First-principles data

monoclinic HfO2, complex of F substituting for O and Sn substituting for Hf, charge 0, spin 1/2, on the O site with 3 Hf at a mean 2.08 Å, about C1 symmetry, nucleus: O with 3 Hf at 2.09 to 2.20 Å, 2.55 Å from the atom with the most spin / r2SCAN on HSE06 geometries (remark: this charge is never the stable one; in a test radical the isotropic part was over 25% off the all-electron value) / a_iso(¹⁷O) -56.7 MHz / axial component of the ¹⁷O hyperfine tensor, (A∥ − A_iso)/2 -9.33 MHz
alpha-Al2O3 (R-3c), complex of Cl substituting for O and Si substituting for Al, charge -1, spin 1/2, about C1 symmetry, nucleus: O with 3 Al at 1.82 to 1.88 Å and 1 Si at 2.03 Å, 2.03 Å from the atom with the most spin / r2SCAN on HSE06 geometries (remark: in a test radical the isotropic part was over 25% off the all-electron value) / a_iso(¹⁷O) -46.0 MHz / axial component of the ¹⁷O hyperfine tensor, (A∥ − A_iso)/2 -8.91 MHz